Simulation summary

Crystal  Case  Functional  Remark  Isotropic hf interaction constant a of ⁶⁹Ga [MHz]  Axial hyperfine coupling constant b of ⁶⁹Ga (with A∥ = a + 2b) [MHz]
GaN  (Fe_Ga + Zn_Ga) complex, charge 0, spin 2, about C1 symmetry, nucleus: Ga with 4 N at 1.94 to 1.97 Å, 3.21 Å from the atom with the most spin  PBEsol on HSE06 geometries  the isotropic part lacks core polarization  15.0  1.63